We ran r2SCAN on an O atom (bonded to 3 In and 1 Zn; 3.44 Å from the defect) at an O vacancy holding one H (charge +1; as H on metal; the missing O was bonded to 1 In, 1 Ga and 1 Zn; nearest metals Ga at 2.0 Å, Zn at 2.0 Å, In at 2.5 Å, Zn at 3.2 Å and In at 3.4 Å) in amorphous InGaZnO4 (remark: not checked against measurements; a learned potential made the glass; without the cell's charged background, about 0.2 eV higher per unit of positive charge; with the core hole its sign may differ) and found that its O 1s binding energy shift in the initial-state approximation, relative to the O mean in the pristine film is -0.07 eV and its initial-state oxygen 1s core-electron binding energy minus that of the same atom without the defect is 0.14 eV.